Computed values

## monoclinic Sn2Sb2Te5 (Cm), Bi_Te (site 3 of 5), substituted fraction x = 1/20
r2SCAN results
remark: doubtful: the cells may differ in a second way, such as a distortion that only some of them made, so their differences needn't come from the stated change
a: 13.91 Å
lattice parameter b: 6.240 Å
c-axis length: 9.842 Å
ΔV_atom/V_atom: 0.269 %

## tungstenite (tungsten disulfide) (P63/mmc), Br_S, +2.4% biaxial strain in the (0001) plane, 1/16 doping
PBE+D3(BJ) results
a: 3.229 Å
c-axis length: 12.14 Å
⟨dNN⟩ (dopant site, 3-fold coordination): 2.653 Å
ΔV_atom/V_atom: 0.729 %